Calculated properties

| crystal | space group | system | method | remark | isotropic hyperfine parameter a(⁶⁹Ga) [MHz] | ⁶⁹Ga anisotropic hyperfine parameter b (A∥ = a + 2b) [MHz] |
|---|---|---|---|---|---|---|
| wurtzite gallium(III) nitride | P6_3mc | K on the Ga site (K_Ga), charge -1, spin 1/2, about Cs symmetry, nucleus: Ga with 4 N at 1.94 to 1.95 Å, 3.27 Å from the atom with the most spin | PBEsol on HSE06 geometries | the isotropic part lacks core polarization | -6.72 | 0.45 |